Simulation summary

compound & case & theory & remark & only stable charge state within the gap of amorphous In3GaZn2O8 [e] \\
\hline
carbon on the oxygen site with added hydrogen near the interface of a-HfO2 on a-In3GaZn2O8 & 0.5 Å into the amorphous In3GaZn2O8 from interface 1 & DFT-HSE06 & one site in one model; shallow levels aren't counted; the passivant doesn't stay bonded at the defect; the defect moves or rebonds away from this site & 7 \\
tin substituting for indium near the interface of amorphous Al2O3 on amorphous In3GaZn2O8 & 2.4 Å into the amorphous In3GaZn2O8 from interface 1, at a site bonded to 5 O & HISS & one site in one model; shallow levels aren't counted & 1 \\